SrAgIn2Sn (I4mm, #107) by r2SCAN meta-GGA -> volume per atom 27.1 Å³ per atom
TaNb14Ga (P4/mmm) by r2SCAN meta-GGA -> volume per atom 17.9 Å³ per atom
Mg4IrCu (I422, #97) by r2SCAN meta-GGA -> volume per atom 18.0 Å³ per atom
V2Co2Pd (P4/mbm, #127) by r2SCAN meta-GGA -> volume per atom 12.3 Å³ per atom
Sr6Ca2La (P-1, #2) by r2SCAN meta-GGA -> volume per atom 50.9 Å³ per atom
SrYbI2F2 (P4mm, #99) by r2SCAN+rVV10 -> volume per atom 25.1 Å³ per atom
Pd5Au2 (C2/c, #15) by r2SCAN meta-GGA -> volume per atom 15.7 Å³ per atom
KLiPa2S5 (I4/mcm, #140) by r2SCAN meta-GGA -> volume per atom 22.6 Å³ per atom
ZrCoAl (P-62m, #189) by r2SCAN meta-GGA -> volume per atom 15.8 Å³ per atom
C36H36Fe2O2S2Sn (P1, #1) by r2SCAN+rVV10 -> volume per atom 9.5 Å³ per atom
PrNd2Pm3N6 (C2/m) by r2SCAN meta-GGA -> volume per atom 17.0 Å³ per atom
GeIrO4 (Cmmm) by r2SCAN meta-GGA -> volume per atom 10.1 Å³ per atom
Y5GeS5 (C2/m) by r2SCAN meta-GGA -> volume per atom 24.0 Å³ per atom
BaSr2Ga (P4/mmm) by r2SCAN meta-GGA -> volume per atom 43.7 Å³ per atom
Ca3Ga4Si2 (C2/m) by r2SCAN meta-GGA -> volume per atom 21.4 Å³ per atom
Hf2MoAl (P4/mmm, #123) by r2SCAN meta-GGA -> volume per atom 18.4 Å³ per atom